Computed values

When an O atom (bonded to 3 Ga; 3.75 Å from the defect) at interstitial H (charge -1; as a hydroxyl; nearest metals Ga at 2.0 Å, Ga at 2.5 Å, Ga at 2.5 Å, Ga at 3.1 Å and Ga at 3.7 Å) in am-Ga$_2$O$_3$ is calculated with LAK on r2SCAN geometries (remark: such values missed their lab check; a learned potential made the glass; metals trap two of the electrons, and in HSE06 such forms are almost never as stable as charge +1), the quadrupole coupling C_Q of ¹⁷O is 5.69 MHz.